Simulation summary

HSE06 + Boltzmann transport with a constant mean free path run on vulcanite CuTe (Pmmn), r²SCAN geometry, a < b < c setting (remark: the same calculation in r2SCAN missed its lab check; without dispersion, so weakly bound layers or chains may lie too far apart; the lattice has imaginary phonons at 295 K in one or more functionals; so anisotropic that a polycrystal's value can lie far from the mean; numerically unsure, as it hardly conducts in one direction) finished: 1/(e·abs(mean R_H)) at 295 K = 9.14 ×10²² cm⁻³
HSE06 + Boltzmann transport with a constant mean free path run on Al2Nb3N (P4_132), r2SCAN lattice parameters and atomic positions (remark: the same calculation in r2SCAN missed its lab check) finished: 1/(e·abs(mean R_H)) at 295 K = 0.387 ×10²² cm⁻³, Hall mobility per nanometre of carrier mean free path (T = 295 K) = 3.73 cm²/Vs
r2SCAN+SOC + Boltzmann transport with a constant mean free path run on AlNaGe (P4/nmm), r2SCAN lattice parameters and atomic positions (remark: the same calculation in r2SCAN missed its lab check; so anisotropic that a polycrystal's value can lie far from the mean) finished: 1/(e·abs(mean R_H)) at 295 K = 0.0355 ×10²² cm⁻³, Hall mobility per nanometre of carrier mean free path (T = 295 K) = 16.0 cm²/Vs
LAK + Boltzmann transport with a constant mean free path run on AlLu2Si2 (Immm), r²SCAN geometry, a < b < c setting (remark: the same calculation in r2SCAN missed its lab check; so anisotropic that a polycrystal's value can lie far from the mean) finished: 1/(e·abs(mean R_H)) at 295 K = 1.44 ×10²² cm⁻³, Hall mobility per nanometre of carrier mean free path (T = 295 K) = 2.89 cm²/Vs